DFT results

Fe substituting for Mn in Mn2AlB2 MAB phase [Cmmm] (1 in 10) was studied in PBEsol, where its substitution energy equals 0.23 eV.

Within rVV10, Zn_Y in cubic Ga3 N4 Y1 [P-43m, No. 215] (1 out of 4) (remark: doubtful: it includes the strain energy of another functional's geometry) is found to have a substitution energy of 3.41 eV.

Within r²SCAN, Sn_In (next to 4 As) in rhombohedral ordered In0.5Ga0.5As0.75Sb0.25 [R3m, No. 160] (1 out of 8) (remark: doubtful: it includes the strain energy of another functional's geometry) is found to have a substitution energy of 1.02 eV.

Cl substituting for S in a sheet of SiS2 (1 in 24) was studied in PBEsol (remark: doubtful), where its substitution energy equals 1.16 eV.

Within SevenNet-l3i5 (machine-learned potential), Fe_Co in rhombohedral CoSi2 (cobalt disilicide) [R-3m, No. 166] ((111)-oriented, in-plane biaxial strain of -2.25%, 1 of 8 sites doped) is found to have a substitution energy of 0.04 eV.

Within PET-MAD-S 1.6 (machine-learned potential), N_S (site 2 of 3) in trigonal Pt1 S3 Se1 Ta1 [P3m1, No. 156] (1 out of 12) (remark: doubtful: it includes the strain energy of another functional's geometry) is found to have a substitution energy of 3.08 eV.

Within PBE, Cd_Li in antifluorite lithium sulphide [Fm-3m, No. 225] (1 out of 32) is found to have a substitution energy of 3.38 eV.

As_C in zinc-blende germanium carbide [F-43m, No. 216] (1 out of 16) was studied in r2SCAN+D3(BJ) (remark: doubtful: it includes the strain energy of another functional's geometry), where its substitution energy equals 2.65 eV.

Ge_B (site 3 of 3) in trigonal Al1 B1 P2 [P3m1, No. 156] (1 out of 9) was studied in PBEsol, where its substitution energy equals 0.05 eV.

Within LDA, F_O in B1 cadmium(II) oxide (1 out of 16) (remark: doubtful: it includes the strain energy of another functional's geometry) is found to have a substitution energy of -1.05 eV.

Within LDA, Te_I (site 1 of 2) in beta-bismuth monoiodide (1 out of 12) (remark: doubtful: it includes the strain energy of another functional's geometry) is found to have a substitution energy of 1.14 eV.

Within PBEsol, Al_Sn in rhombohedral ordered Sn0.1Si0.9 [R3m, No. 160] (1 out of 4) is found to have a substitution energy of -0.18 eV.